Calculated properties

According to r2SCAN, intermetallic V₆NiPd (Pm-3) has a R at λ = 450 nm of 58 %, a R at λ = 550 nm of 69 %, a R at λ = 633 nm of 71 % and a R at λ = 650 nm of 71 %.

At the r2SCAN level, Bi₂CSc₂Y₂ (I4/mmm) shows a R at λ = 450 nm of 41 %, a R at λ = 550 nm of 34 %, a R at λ = 633 nm of 33 % and a R at λ = 650 nm of 34 %.

According to r2SCAN, Zr6AlSn (P-6m2) has a R at λ = 450 nm of 55 %, a R at λ = 550 nm of 54 %, a R at λ = 633 nm of 56 % and a R at λ = 650 nm of 55 %.

At the r2SCAN level, LaRh2Al5 (Immm) shows a R at λ = 450 nm of 48 %, a R at λ = 550 nm of 54 %, a R at λ = 633 nm of 54 % and a R at λ = 650 nm of 55 %.

According to r2SCAN, intermetallic La₄Rh₃Au (Pmm2) has a R at λ = 450 nm of 52 %, a R at λ = 550 nm of 55 %, a R at λ = 633 nm of 55 % and a R at λ = 650 nm of 55 %.

According to r2SCAN, intermetallic NbCuAl (I4mm) has a R at λ = 450 nm of 52 %, a R at λ = 550 nm of 47 %, a R at λ = 633 nm of 52 % and a R at λ = 650 nm of 53 %.

At the r2SCAN level, intermetallic Sc₂Pt₄GaAl (P4/mmm) shows a R at λ = 450 nm of 30 %, a R at λ = 550 nm of 47 %, a R at λ = 633 nm of 74 % and a R at λ = 650 nm of 76 %.

At the r2SCAN level, the neodymium platinum antimonide NdPtSb (P6₃mc) shows a R at λ = 450 nm of 41 %, a R at λ = 550 nm of 48 %, a R at λ = 633 nm of 51 % and a R at λ = 650 nm of 51 %.

At the r2SCAN level, intermetallic Ca₃Zn₈Ga₃ (Immm) shows a R at λ = 450 nm of 70 %, a R at λ = 550 nm of 70 %, a R at λ = 633 nm of 69 % and a R at λ = 650 nm of 69 %.

According to r2SCAN, HfZr2TiN (P4/mmm) has a R at λ = 450 nm of 51 %, a R at λ = 550 nm of 54 %, a R at λ = 633 nm of 54 % and a R at λ = 650 nm of 55 %.

According to r2SCAN, the strontium zinc germanide Sr₂ZnGe₂ (C2/m) has a R at λ = 450 nm of 56 %, a R at λ = 550 nm of 48 %, a R at λ = 633 nm of 47 % and a R at λ = 650 nm of 47 %.

According to r2SCAN+rVV10, intermetallic La₄FeBi₂ (I4/mmm) has a R at λ = 450 nm of 45 %, a R at λ = 550 nm of 40 %, a R at λ = 633 nm of 42 % and a R at λ = 650 nm of 42 %.

According to r2SCAN, MoMnB2 (Amm2) has a R at λ = 450 nm of 54 %, a R at λ = 550 nm of 58 %, a R at λ = 633 nm of 57 % and a R at λ = 650 nm of 57 %.

At the r2SCAN level, the barium magnesium zinc germanide Ba₂MgZn₃Ge₄ (P-4m2) shows a R at λ = 450 nm of 53 %, a R at λ = 550 nm of 46 %, a R at λ = 633 nm of 44 % and a R at λ = 650 nm of 43 %.

According to r2SCAN, intermetallic CaMgPtGa (Cmc2₁) has a R at λ = 450 nm of 45 %, a R at λ = 550 nm of 52 %, a R at λ = 633 nm of 67 % and a R at λ = 650 nm of 67 %.

According to r2SCAN, intermetallic Sc₄Ni₂CuGa (R-3m) has a R at λ = 450 nm of 46 %, a R at λ = 550 nm of 37 %, a R at λ = 633 nm of 33 % and a R at λ = 650 nm of 34 %.